Within TM, ScHfTi2Sb2 (100) (space group I4mm) (3.9 Å film) (remark: doubtful: it includes the strain energy of another functional's geometry) is found to have a surface energy of 1.87 J/m².
Within HSE06 hybrid DFT, the (010) surface of Cd2ZnSe3 (space group Imm2) (6.3 Å film) is found to have a surface energy of 0.36 J/m².
VNiSi (010) (space group Pnma) (7.0 Å film) was studied in r2SCAN meta-GGA (remark: doubtful), where its surface energy equals 2.57 J/m².
Within r2SCAN meta-GGA, Pd6Al5 (001) (space group Immm) (19.3 Å film) is found to have a surface energy of 1.38 J/m².